Calculated properties

| compound | symmetry | system | functional | electronic density of states near the Fermi level (within about 0.4 eV) [states/eV per atom] |
|---|---|---|---|---|
| monoclinic Ca4Sr3Ba2 | C2/m, monoclinic | neutral Sr vacancy (next to 3 Ba, 7 Ca and 2 Sr), cell size N_atoms = 36 | optPBE-vdW | 1.482 |